Simulation summary

ZnF2(110), reaction Zn* + 2 F* + SiCl4(g) → Zn vacancy + ZnFCl(g) + SiFCl3(g) at a top Zn atom (originally bonded to 5 F), 1.65 nm² cell / r2SCAN+rVV10 (remark: this method missed its lab check on which materials etch) / overall reaction energy per removed atom: 2.82 eV
the reaction Sc(Me-amd)Cp2(g) + Al(N(CH3)2)3(g) → ScAl(s) + 3 CH3NCH2(g) + 6 C2H2(g) + 2 HCN(g) + 4 H2(g), Me-amd: N,N'-dimethylacetamidinate / optB88-vdW//rev-vdW-DF2 (remark: this method missed its lab check, putting depositions too far uphill) / electronic contribution to the reaction energy: 24.17 eV / reaction Gibbs energy at 200 °C with all gaseous species at partial pressures of 1 bar: 12.89 eV / reaction Gibbs energy at 300 °C with all gaseous species at partial pressures of 1 bar: 10.91 eV / reaction Gibbs energy at 400 °C with all gaseous species at partial pressures of 1 bar: 8.91 eV
dissociative attachment process e + GeF3Br → Br + GeF3⁻ in the gas phase / ωB97M-V//ωB97X-D3(BJ) (remark: not checked against measurements) / thermodynamic threshold energy at 0 K: -0.53 eV
bare TiN(100) surface, reaction toluidine → C7H8N* + H* (by C-H scission, on the surface's metal atoms; toluidine = p-toluidine), supercell area 1.16 nm², p_gas = 10 Pa / transition-state theory on r2SCAN+rVV10 (remark: this method missed its lab check on sticking probabilities) / Arrhenius activation energy for reaction from the adsorbed state (250 °C): 1.40 eV / log10 of the prefactor of the reaction from the adsorbed state in s⁻¹ at 250 °C: 13.2 / decadic logarithm of the rate coefficient in s⁻¹ for reaction out of the adsorbed state at 250 °C: -0.3 / log10 k_r (reverse reaction, k_r in s⁻¹) at 250 °C: 6.7 / lg of the reactive collision probability at the surface at 250 °C: -4.9
alpha-Al2O3 (R-3c), Rh on Al's site, in its lowest form at each charge / DD-r2SCAN (remark: not checked against measurements) / (+/0) level relative to the valence band maximum: 2.46 eV / pressure coefficient of the energy separation from the VBM up to the (+1/0) level: 2 meV/GPa / pressure coefficient of the energy separation from the (+1/0) level up to the CBM: 49 meV/GPa
neutral K atom interacting with a neutral In atom in vacuum, most stable electronic state found, E = 0 for the dissociated atoms / scalar-relativistic PBE0 (remark: not checked against measurements) / interaction energy at a separation of 2 Å: 4.414 eV / interaction energy at a separation of 2.2 Å: 2.221 eV / interaction energy at a separation of 2.4 Å: 1.030 eV / interaction energy at a separation of 2.6 Å: 0.400 eV / interaction energy at a separation of 2.8 Å: -0.080 eV / interaction energy at a separation of 3 Å: -0.377 eV
amorphous 3:2:1 indium-gallium-zinc oxide, O atom (bonded to 1 In, 2 Ga and 1 Zn; 3.14 Å from the defect) at an O vacancy holding two H (charge +2; as one H on metal and a hydroxyl; the missing O was bonded to 2 In and 1 Zn; nearest metals In at 1.9 Å, Zn at 2.3 Å, In at 2.6 Å, Ga at 2.9 Å and Ga at 3.3 Å) / r²SCAN (remark: not checked against measurements; a learned potential made the glass; without the cell's charged background, about 0.2 eV higher per unit of positive charge; with the core hole its sign may differ) / initial-state chemical shift of the O 1s binding energy from its mean in the defect-free film: 0.71 eV / initial-state O 1s core-level binding energy shift relative to the same atom in the defect-free structure: 0.10 eV
AlCl3 adsorbed on bare monoclinic HfO2(001), coverage 0.95 per nm², intact / RPA@PBEsol//r2SCAN+rVV10 (remark: not checked against measurements; counts from the monomer, though the vapour can be largely dimers; the surface is metastable, as it has a lower form; at best metastable, as a reacted form is lower in r2SCAN+rVV10) / adsorption energy (negative if bound): -3.38 eV